*Nb(CH₃)₂Cl₂ → *Nb(CH₃)₂Cl + *Cl on NbSi₂(101̄2) (Si-terminated) was studied in harmonic transition-state theory on RPBE//rev-vdW-DF2 (remark: the surface itself rearranges; the barrier may be far too high, as the path may not begin at the reactant's lowest pose), where its log10 of the forward rate constant in s⁻¹ at 200 °C equals 6.1, its log10 of the forward rate constant in s⁻¹ at 300 °C equals 7.3, its log10 of the forward rate constant in s⁻¹ at 400 °C equals 8.1 and its lg(k_rev/s⁻¹) at 300 °C, site-normalised, unit coverages equals 0.4. An In atom (bonded to 6 O; 3.88 Å from the defect) at an O vacancy holding two H (charge +2; as one H on metal and a hydroxyl; the missing O was bonded to 2 In and 2 Zn; nearest metals In at 2.0 Å, Zn at 2.1 Å, In at 2.7 Å, Zn at 3.3 Å and Zn at 3.4 Å) in amorphous ternary oxide containing indium and zinc in a mole ratio of 2 to 1 was studied in HSE06 on r²SCAN geometries (remark: such values missed their lab check, which had only other elements; a learned potential made the glass), where its nuclear quadrupole interaction constant C_Q(¹¹⁵In) equals 300 MHz. polar orthorhombic (Pca21) ZrO2 with Sr on 3.12% of the cation sites and compensating vacancies on 1.56% of the O sites (stress-free, one quasi-random Zr31SrO63 cell, single domain, axis 1 the long one and 3 along the polarization as counted from fluorite) was studied in GGA-PBEsol (remark: not checked against measurements), where its 33 component of the piezoelectric strain tensor d equals -2.5 pm/V, its 31 component of the piezoelectric strain tensor d equals -1.7 pm/V, its 32 component of the piezoelectric strain tensor d equals -3.8 pm/V, its 15 component of the piezoelectric strain tensor d equals -3.2 pm/V, its 24 component of the piezoelectric strain tensor d equals 8.9 pm/V and its film piezoelectric modulus d33,f under substrate clamping, along c equals -4.27 pm/V. Within r²SCAN+rVV10, (2,4-dimethylpentadienyl)(ethylcyclopentadienyl)ruthenium adsorbed on a full inhibitor layer of acetylacetone (enol) (bound by Hacac + NH2* → C5H7O2* + NH3; 3.4 per nm²) on a-Si₃N₄ surface bearing 4.3 NH₂ groups and 4.3 NH groups per nm² (lateral cell area: 1.16 nm²) (remark: one patch of a glass that a learned potential made; the slab has a lower form) is found to have a shortest hydrogen–oxygen distance, from the molecule to an inhibitor of 2.45 angstrom, a z-position of the precursor Ru relative to the top heavy atom of the undisturbed layer of 2.2 angstrom and a sum of the Bader net atomic charges over the adsorbed molecule of 0.01 e. Within rev-vdW-DF2, trigonal Al₃Pt₂ (P3̄m1) is found to have an ω_max (no LO–TO splitting) of 386 cm^-1, a ZPE of 0.037 eV/atom and a molar vibrational entropy at 298 K (per mole of formula units) of 152.1 J/(mol K). One Kr atom in low-k organosilicate glass (SiCOH) with a 2:3 CH3:Si ratio (Si₂₇C₁₈O₄₅H₅₄ supercell) (bottleneck of one cell, d(center–nearest atom) = 1.93 Å in the unperturbed host, guest–host d_min = 2.76 Å for Kr···H) was studied in r²SCAN+rVV10 (remark: not checked against measurements; the glass is a bond-switching model), where its permeation barrier (highest point on the lowest-barrier path through the glass, relative to the free gas) equals 0.04 eV, its percolation barrier for diffusion through the glass, measured from the deepest site equals 0.27 eV and its ΔE_ZPE for the barrier to permeation equals 0.01 eV. the gas-phase reaction CrO2(NMe2)2 → CrO2H(NMe2) + MeN=CH2 was studied in ωB97M-V//PBE0-D3(BJ) (remark: not checked against measurements), where its ΔH‡_298K for a single step equals 216.2 kJ mol⁻¹, its Gibbs free energy of activation at 298 K and 1 bar (one step) equals 219 kJ mol⁻¹, its Gibbs free energy of activation at 500 K and 1 bar (one step) equals 219 kJ mol⁻¹ and its Gibbs free energy of activation at 700 K and 1 bar (one step) equals 219 kJ mol⁻¹. the aqueous cleavage of the Si-O bond of SiF3-OSi(CH3)3 (a cluster model of a silylated oxide or low-k film) by water (helped by H3PO4) (3 further explicit waters, etchant at 1 mol/L, associative path) was studied in LC-ωPBE-D3(BJ)/SMD//B3LYP-D4 (remark: this method missed its lab check; in ωB97M-V/SMD it lies below a neighboring minimum, so is no barrier from that side), where its Gibbs energy ΔG of transition state 2 (transfer of hydrogen) relative to the infinitely separated reactants at 25 °C equals 20.5 kJ mol⁻¹. the gas-phase ion-pair formation e⁻ + AlMe(NCO) → Al(NCO)⁺ + CH3⁻ + e⁻ was studied in B2GP-PLYP-D3(BJ)//ωB97X-D3(BJ) (remark: not checked against measurements), where its reaction threshold energy from thermochemistry at 0 K equals 10.56 eV. The reaction C6H13S* → C6H12 + SH* at a full inhibitor layer of hexanethiol (bound by HexSH → C6H13S* + ½ H2; 5.7 per nm²) on clean Ru(0001) surface (lateral cell area: 1.57 nm²) was studied in RPBE//r²SCAN+rVV10 (remark: r2SCAN+rVV10 missed its lab check on layers' densities and losses; a lower path may exist), where its E_a equals 1.89 eV. One Ar atom in a-SiO₂ with OH:Si = 1:6 (Si₃₆O₇₅H₆ cell) (at the diffusion-path bottleneck for a single cell, surrounding ring of 10 Si and 10 O, nearest atom of the undisturbed glass 0.64 Å from the centre, closest gas–glass pair Ar–H at 2.32 Å) was studied in transition-state theory on r²SCAN+rVV10 (remark: not checked against measurements; the glass is a bond-switching model; uncertain by an order of magnitude or more; a real film may be far more permeable), where its log10 permeability coefficient (mol m⁻¹ s⁻¹ Pa⁻¹) for that cell at 25 °C, dilute gas equals -44.6, its log10 permeability coefficient (mol m⁻¹ s⁻¹ Pa⁻¹) for that cell at 200 °C, dilute gas equals -33.3 and its log10 permeability coefficient (mol m⁻¹ s⁻¹ Pa⁻¹) for that cell at 400 °C, dilute gas equals -27.6. Within ωB97X-D3(BJ), gaseous Re(O)H (name: hydridooxorhenium) (remark: a ground state's spin is unsure) is found to have a Re-O internuclear distance of 1.654 angstrom, a Re-H internuclear distance of 1.677 angstrom and a H–Re–O angle of 116 deg. gaseous SiBr(NMe2) (name: bromo(dimethylamido)silicon) was studied in ωB97X-D3(BJ), where its Si Hirshfeld charge equals 0.21 e, its Br Hirshfeld charge equals -0.16 e and its net charge on the dimethylamino ligand from Hirshfeld population analysis equals -0.05 e. Within optB88-vdW//rev-vdW-DF2, the reaction Rh(EtCp)(cod)* → Rh(cyclo[CH2CH2CHCHCH2CHCHCH])(EtCp)* + H* on Rh(111) (cod: 1,5-cyclooctadiene) (remark: this method puts whole depositions too far uphill) is found to have a ΔE_rxn (species adsorbed separately) of -1.59 eV. the gas-phase dissociative electron attachment e⁻ + PbOF2 → PbOF⁻ + F was studied in r²SCAN-D4//ωB97X-D3(BJ) (remark: not checked against measurements), where its reaction threshold energy from thermochemistry at 0 K equals -0.45 eV. Randomly distributed O_C substitutional defects in hexagonal CW (P6̄m2) (2.9 defects per 100 lattice sites, i.e. 6% of the C sublattice) was studied in LDA on PBEsol geometries, where its electronic density of states at the Fermi energy, N(E_F) equals 0.090 states/(eV atom). Within ωB97M-V//ωB97X-D3(BJ), the gas-phase dissociation SnMe(NH2)⁺ → SnMe + NH2⁺ (remark: not checked against measurements) is found to have a dissociation energy at 0 K of 6.33 eV. Within r²SCAN molecular dynamics, one impact of a neutral 4 eV Xe atom on clean Pt(111) surface (polar angle of incidence 45°, impact parameters of 1.63 Å and 1.95 Å with respect to two first-layer Pt atoms, surface temperature 0 K) (remark: not checked against measurements; one trajectory, not a mean) is found to have a KE of reflected Xe of 2.38 eV, a fraction of incident energy retained by the reflected Xe of 59.4 %, a Xe reflection angle (from the surface normal) of 59 deg and a Xe scattering angle on reflection (0 = undeflected) of 76 deg. Within HSE06 on r²SCAN geometries, an O atom (bonded to 4 Zn; 3.34 Å from the defect) (the higher in coupling of 2 such) at an O vacancy (charge 0; the missing O was bonded to 1 In and 3 Zn; nearest metals Zn at 1.7 Å, Zn at 1.8 Å, In at 2.0 Å, Zn at 2.4 Å and In at 3.3 Å) in amorphous ternary oxide containing indium and zinc in a mole ratio of 1 to 3 (remark: such values missed their lab check; a learned potential made the glass) is found to have a ¹⁷O quadrupole coupling C_Q (eQV_zz/h) of 2.27 MHz. The reaction O-H* + TiCl4 → O-TiCl3* + HCl on disordered RuO₂ layer on Ru(0001), with 3.8 OH per nm² (a model of ruthenium's native oxide) (lateral cell area: 1.57 nm²) was studied in optB88-vdW//r²SCAN+rVV10 (remark: not checked against measurements; a structure isn't fully relaxed; its electronic state is in doubt; one patch of a glass that a learned potential made; other bonds change too), where its E(adsorbed products) − E(separated reactants) equals -0.89 eV and its reaction energy from the separated reactants to the separated products equals -0.51 eV. Within r²SCAN+rVV10, the perovskite polymorph of SrTiO₃ ((110) film clamped to the lattice of LaNiO3, space group Imm2) (remark: not checked against measurements) is found to have a mean bond distance around Sr of 2.695 angstrom, a length of the shortest bond to any strontium atom of 2.557 angstrom, a Sr effective coordination number of 11.2, a maximum displacement d_max of Sr from its ideal site of 0.02 angstrom, a mean bond distance around Ti of 1.936 angstrom and a length of the shortest bond to any titanium atom of 1.915 angstrom. hexagonal CuGaZr (P6₃/mmc) (r2SCAN-relaxed structure) was studied in LAK + Boltzmann transport with a constant relaxation time (remark: the same calculation in r2SCAN missed its lab check on Hall coefficients for a constant mean free path; the lattice has imaginary phonons at 295 K in one or more functionals), where its ordinary low-field Hall coefficient R_H for B ∥ a at 295 K (negative for electrons) equals 0.342 ×10⁻¹⁰ m³/C, its ordinary Hall coefficient R_0 in the low-field limit (T = 295 K, H ∥ c, negative for electrons) equals 5.69 ×10⁻¹⁰ m³/C and its orientation-averaged normal Hall coefficient at 295 K (low field, negative for n-type conduction) equals 2.12 ×10⁻¹⁰ m³/C. Within r²SCAN, O at an interstitial site in amorphous InGaZnO₄ formed by cooling at 270 K/ps (site hosting a peroxo group at defect charge 0, one O having Zn neighbors at 1.94 and 1.98 Å, its partner Zn at 1.93 Å and In at 2.15 Å) (remark: a learned potential made the glass; not checked against measurements, and a related check on crystals missed; a single hole may be bound too weakly; one site in one model) is found to have a (0/1−) defect level below the bottom of the conduction band of 0.63 eV, a (1−/2−) defect level below the bottom of the conduction band of 0.53 eV, a (0/1−) defect level above the top of the valence band of 0.60 eV and a (1−/2−) defect level above the top of the valence band of 0.70 eV. Within ωB97M-V/SMD//B3LYP-D4, the aqueous cleavage of the Si-N bond of Si(NH2)3-NHSiH3 (a cluster model of silicon nitride) by water (helped by NH3) (3 further explicit waters, etchant at 1 mol/L, associative path) (remark: this method missed its lab check) is found to have a ΔG_RC relative to isolated reactants (T = 25 °C) of 17.7 kJ mol⁻¹, a Gibbs energy of the addition intermediate at 25 °C measured from the isolated reactants of 69.5 kJ mol⁻¹, a ΔG(separated reactants → TS2) for Si–N bond cleavage with transfer of hydrogen at 25 °C of 69.9 kJ mol⁻¹ and a relative free energy of the product complex (PC) at 25 °C, with the sum of the isolated reactants set to zero of -31.6 kJ mol⁻¹.